First-principles data

According to PET-MAD, the (112) facet of NiZn3 (I4/mmm, #139) has an adsorption energy of whole H2 by a learned potential, which relaxed the structures of -0.32 eV. At the PET-MAD level, the (001) facet of ScRuSn (I4/mmm, #139) shows an adsorption energy of whole H2 by a learned potential, which relaxed the structures of -0.11 eV. According to PET-MAD, the (10-14) facet of ScHfN2 (R-3m, #166) has an adsorption energy of whole H2 by a learned potential, which relaxed the structures of -0.07 eV. At the PET-MAD level, the (001) facet of MgZr2Cu (P4mm, #99) shows an adsorption energy of whole H2 by a learned potential, which relaxed the structures of -0.06 eV. At the PET-MAD level, the (010) facet of BaCoO2 (Cmcm, #63) shows an adsorption energy of whole H2 by a learned potential, which relaxed the structures of -0.25 eV. According to PET-MAD, the (010) facet of YGe3 (Cmcm, #63) has an adsorption energy of whole H2 by a learned potential, which relaxed the structures of -0.09 eV. At the PET-MAD level, the (110) facet of Mo5As4 (I4/m, #87) shows an adsorption energy of whole H2 by a learned potential, which relaxed the structures of -0.43 eV.